crystal & symmetry & method & CIELAB lightness L* & a* (CIELAB colour) & colour coordinate b* & chroma C* \\
\hline
cubic ScMgPtGa intermetallic & F$\bar{4}$3m & DFT (r2SCAN) & 71 & 8 & 7 & 10 \\
Y4PtAl & F-43m & DFT (r2SCAN) & 79 & -4 & -1 & 4 \\
tetragonal Rh$_3$CuZn$_4$ intermetallic & I4/mmm & DFT (r2SCAN) & 80 & -1 & 6 & 6 \\
hexagonal PdBi intermetallic & P6$_3$/mmc & DFT (r2SCAN) & 86 & 1 & 8 & 8 \\
monoclinic Mo$_5$C$_2$ (molybdenum carbide) & C2/c & DFT (r2SCAN) & 80 & 2 & 0.00 & 2 \\
Pt5AlSi & P4/mmm & DFT (r2SCAN) & 81 & 2 & -2 & 3 \\
monoclinic PtIr$_2$Te$_6$ (platinum iridium telluride) & C2/m & r²SCAN+rVV10 & 76 & -1 & -4 & 4 \\
Sc2GaGe2 & P4/mbm & DFT (r2SCAN) & 79 & 1 & -1 & 1 \\
Rb & I41/amd & DFT (r2SCAN) & 93 & -1 & 7 & 7 \\
trigonal SrInAlGe$_2$ (strontium indium aluminum germanide) & P3m1 & DFT (r2SCAN) & 75 & 2 & -6 & 6 \\
orthorhombic Li$_2$CaSi (lithium calcium silicide) & Pmmn & DFT (r2SCAN) & 75 & -4 & 1 & 4 \\
tetragonal La$_2$RhPt$_4$Sn$_3$ intermetallic & P$\bar{4}$m2 & DFT (r2SCAN) & 75 & -1 & 7 & 7 \\
trigonal SrScPt$_2$Zn$_2$ intermetallic & P$\bar{3}$m1 & DFT (r2SCAN) & 81 & 0.00 & 14 & 14 \\
C16 Zr2Ni & I4/mcm & DFT (r2SCAN) & 83 & -1 & 7 & 8 \\
cubic Hf$_2$RuRh intermetallic & Fm$\bar{3}$m & DFT (r2SCAN) & 70 & 3 & 4 & 5 \\
YAl2Ge & P4/mmm & DFT (r2SCAN) & 85 & 0.00 & -1 & 1 \\
Li5Mg7 & C2/m & DFT (r2SCAN) & 91 & -1 & -2 & 2 \\
tetragonal Ag$_2$InAl$_2$ intermetallic & P4/mbm & DFT (r2SCAN) & 91 & 0.00 & -1 & 1 \\
RhPt2Ag & P4/mmm & DFT (r2SCAN) & 87 & 0.00 & 4 & 4 \\
monoclinic Mg$_2$Rh$_2$In$_3$ intermetallic & C2/m & DFT (r2SCAN) & 77 & 1 & 2 & 2 \\
trigonal K$_3$LiZn$_2$F$_9$ (potassium lithium zinc fluoride) & P$\bar{3}$m1 & DFT (r2SCAN) & 8 & -1 & -3 & 3 \\
rhombohedral Ni$_3$Sn$_2$As$_2$ (nickel tin arsenide) & R$\bar{3}$m & DFT (r2SCAN) & 80 & -1 & 5 & 5 \\
tetragonal BaNb$_7$O$_9$ (barium niobium oxide) & P4/mmm & DFT (r2SCAN) & 73 & -2 & 7 & 7 \\
tetragonal SrCaLa$_2$Pt intermetallic & P4/mmm & DFT (r2SCAN) & 79 & 3 & 9 & 9 \\
monoclinic Ti$_6$CS$_2$ & C2/m & DFT (r2SCAN) & 78 & 0.00 & 3 & 3 \\
tetragonal Pt$_{12}$Cu$_3$Ga intermetallic & P4/mmm & DFT (r2SCAN) & 87 & 0.00 & 5 & 5 \\
Zr2FeCo & Fm-3m & DFT (r2SCAN) & 77 & 1 & 1 & 2 \\
orthorhombic Sc$_2$HfS$_4$ (scandium hafnium sulfide) & Cmmm & DFT (r2SCAN) & 37 & 25 & -22 & 33 \\
Y₂RuPdC & P4/mmm, tetragonal & DFT (r2SCAN) & 71 & 6 & 4 & 7 \\
tetragonal Ac$_2$MgGa$_7$ intermetallic & P$\bar{4}$m2 & DFT (r2SCAN) & 82 & 0.00 & -1 & 1 \\
HfZrGe4 & Amm2 & DFT (r2SCAN) & 80 & 1 & 2 & 2 \\
cubic PdGaSb (palladium gallium antimonide) & F$\bar{4}$3m & DFT (r2SCAN) & 81 & -3 & -5 & 6 \\